Calculations on an ordered monolayer of C6H6O (R-OH → RO* + ½ H2, R = phenyl) on bare Ru(0001) surface (molecules packed at 3.97 per nm², 2 to a cell) with rev-vdW-DF2 (remark: a ring has leant over, and binds through its carbons) yield a mean number of bonds to the surface of 6 per molecule, a mean bond length from the molecule's O to the surface's Ru of 2.06 Å and a mean bond length from the molecule's C to the surface's Ru of 2.46 Å.
With rev-vdW-DF2, we obtain for an ordered monolayer of the aminosilane C10H17NSi (O-H* + R-SiMe2(NMe2) → O-SiMe2R* + HNMe2, R = phenyl) on hydroxylated m-HfO₂(1̄11) with 2.3 μ1-OH and 2.3 bridging OH per nm² (molecules packed at 2.29 per nm², 1 to a cell) a mean number of bonds to the surface of 1 per molecule and a bond length from the molecule's Si to the surface's O of 1.65 Å.
Calculations on an ordered monolayer of the phosphonic acid C6H2F5O3P (R-PO(OH)2 → RPO3H* + ½ H2, R = pentafluorophenyl) on bare Cu(100) surface (molecules packed at 3.94 per nm², 2 to a cell) with rev-vdW-DF2 yield a mean number of bonds to the surface of 4 per molecule and a mean bond length from the molecule's O to the surface's Cu of 2.21 Å.
With rev-vdW-DF2, we obtain for an ordered monolayer of the carboxylic acid C3H6O2 (R-COOH → RCOO* + ½ H2, R = ethyl) on bare Au(111) surface (molecules packed at 5.49 per nm², 2 to a cell) (remark: without the herringbone reconstruction) a mean number of bonds to the surface of 2 per molecule and a mean bond length from the molecule's O to the surface's Au of 2.23 Å.
With rev-vdW-DF2, we obtain for an ordered monolayer of the phosphonic acid C7H9O3P (R-PO(OH)2 → RPO3H* + ½ H2, R = benzyl) on bare Co(0001) surface (molecules packed at 3.81 per nm², 2 to a cell) a mean number of bonds to the surface of 3 per molecule and a mean bond length from the molecule's O to the surface's Co of 2.12 Å.